Calculated properties

Calculations on the point defect Ir_Ga in zinc-blende GaAs (charge +1, spin 1/2, about C3v symmetry, nucleus: As with 4 Ga at 2.45 to 2.46 Å, 6.22 Å from the atom with the most spin, mean of 3 alike) with HSE06 (remark: sensitive to the k-mesh; the isotropic part lacks core polarization; in a test radical the isotropic part was over 25% off the all-electron value) yield a Fermi contact hyperfine constant of ⁷⁵As of 38.2 MHz and an axial hyperfine interaction parameter b for ⁷⁵As (where A∥ = a + 2b) of 5.77 MHz.